VNb2Rh3 (P4/mmm) / r2SCAN meta-GGA / lowest Γ-point phonon frequency excluding acoustic modes (imaginary reported as negative): 80.75 1/cm
In3Al3As2Sb4 (P3m1), on the lattice of In3Al3P2Sb4 / DFT (PBEsol) / lowest Γ-point phonon frequency excluding acoustic modes (imaginary reported as negative): 23.37 1/cm
CsKF2 (R-3m), on the lattice of RbKF2 / DFT (PBEsol) / lowest Γ-point phonon frequency excluding acoustic modes (imaginary reported as negative): 86.45 1/cm / mean electronic dielectric constant ε∞: 2.378 / polarization-averaged long-wavelength refractive index: 1.542 / Δn (ne − no): -0.021
ZrPtGa (P63/mmc) / DFT (PBEsol) / lowest Γ-point phonon frequency excluding acoustic modes (imaginary reported as negative): 59.68 1/cm
orthorhombic indium gallium oxide (InGaO₃) (Cmc2₁, No. 36), uniaxial ε_[100] = +1.5%, ε⊥ = 0 / r²SCAN+D3(BJ) / lowest Γ-point phonon frequency excluding acoustic modes (imaginary reported as negative): 73.99 1/cm
rhombohedral In₅P₂Sb₃ (R3m, No. 160) / r2SCAN meta-GGA / lowest Γ-point phonon frequency excluding acoustic modes (imaginary reported as negative): 27.73 1/cm / lattice contribution to the thermal conductivity normal to the c axis at 300 K: 10.76 W/(m K)
trigonal Mo-Pt-Au compound MoPt₂Au₂ (P3̄m1, No. 164) / EAM (force field) / lowest Γ-point phonon frequency excluding acoustic modes (imaginary reported as negative): 28.87 1/cm
Ta3P5 (Cmcm) / r2SCAN meta-GGA / lowest Γ-point phonon frequency excluding acoustic modes (imaginary reported as negative): 30.96 1/cm
tetragonal lead oxide (PbO₂) (I4/m, No. 87), -3% strain applied along the [110] axis / HSE06 hybrid DFT / lowest Γ-point phonon frequency excluding acoustic modes (imaginary reported as negative): 49.25 1/cm
LaHg3Al (I4mm), +1% biaxial strain in the (001) plane, other dimensions held / HSE06 hybrid DFT / lowest Γ-point phonon frequency excluding acoustic modes (imaginary reported as negative): 34.86 1/cm
GeAlSbSe (P3m1) / SevenNet-0+D3(BJ) (machine-learned potential) / lowest Γ-point phonon frequency excluding acoustic modes (imaginary reported as negative): 41.95 1/cm
tetragonal CsCd₄P₂As (P4/mmm, No. 123) / MACE-MPA-0 (machine-learned potential) / lowest Γ-point phonon frequency excluding acoustic modes (imaginary reported as negative): 26.05 1/cm
Y3GaC (Pm-3m) / HSE06 hybrid DFT (remark: doubtful: differences from other cells or methods may come from unequal k-meshes, smearings or other settings) / lowest Γ-point phonon frequency excluding acoustic modes (imaginary reported as negative): 93.60 1/cm
Ba2LaRuO6 (R-3), -1% uniaxial strain along [0001] / HSE06 hybrid DFT (remark: not the ground state) / lowest Γ-point phonon frequency excluding acoustic modes (imaginary reported as negative): 53.67 1/cm
cubic barium iridium nickel oxide (Ba₂IrNiO₆) (Fm3̄m, No. 225), ε_biax = +2% in the (001) plane / r2SCAN meta-GGA / lowest Γ-point phonon frequency excluding acoustic modes (imaginary reported as negative): 113.9 1/cm
K2TlAsBr6 (R3) / DFT (PBEsol) / lowest Γ-point phonon frequency excluding acoustic modes (imaginary reported as negative): 34.28 1/cm / mean electronic dielectric constant ε∞: 4.957 / polarization-averaged long-wavelength refractive index: 2.227